Computed values

Cu1 Hg1 Te3 Tl1 (No. 8); MACE-MPA-0 (machine-learned potential); formation energy -0.16 eV atom⁻¹
Cr6CSe2 (C2/m); PBEsol; computed E_g 0.00 eV
Ni1 Pt2 Si3 Zr3 (No. 156); WC; CBM effective mass 1.12 mₑ
Al3 Co2 Cu1 (No. 139), shear strain of +6.75% between the [100] and [001] directions; PBEsol; density of states N(E) averaged over approximately E_F ± 0.4 eV 0.508 states/eV per atom; ΔE vs. the undeformed cell 22.66 meV/atom; shear stress component 9.115 GPa
Co2 Ni9 Pt1 (No. 123), under 4 GPa; r²SCAN+rVV10; magnetic moment per atom 0.90 μB per atom
HfFeSb (P63mc); TM; formation energy -0.42 eV atom⁻¹
Nb3 V1 (No. 63); PBEsol; cell volume per atom 16.4 Å³ per atom
Fe1 Te4 Ti2 (No. 12); r2SCAN; cell volume per atom 22.3 Å³ per atom
HfFe2In (P4/mmm); LDA (VWN); magnetic moment per atom 0.23 μB per atom
ordered Cd₀.₁₂₅Hg₀.₃₇₅Mg₀.₅S₀.₂₅Se₀.₇₅ (No. 8), -1% uniaxial strain parallel to [010]; PBEsol+D3(BJ); CBM effective mass 0.08 mₑ
ordered IrNiGe₀.₅Si₀.₅ (No. 99); PBEsol; formation energy -0.35 eV atom⁻¹
S1 Sc2 Y1 (No. 166); LDA; cell volume per atom 22.0 Å³ per atom